DFT results

At the r²SCAN level, magnesium cobalt iridium germanide (Mg2CoIrGe2) (Ibam) shows a mean Bader basin volume (Mg) of 6.3 Å³, a mean Bader basin volume (Co) of 13.9 Å³, a mean Bader basin volume (Ir) of 22.2 Å³ and a mean Bader basin volume (Ge) of 24.6 Å³.